DFT results

1. YScGaN3 (Imm2), at p = 2.5 GPa: GGA-PBEsol conduction-band effective mass 0.34 mₑ
2. NaK3ZrSe2S2 (Cmm2): r²SCAN+SOC conduction-band effective mass 0.79 mₑ
3. Rb2Ag2ZrSe4 (C222): r²SCAN conduction-band effective mass 0.38 mₑ
4. LiAlSe2 (I-42d), -2.4% strain applied along the [100] axis: DFT-LDA conduction-band effective mass 0.38 mₑ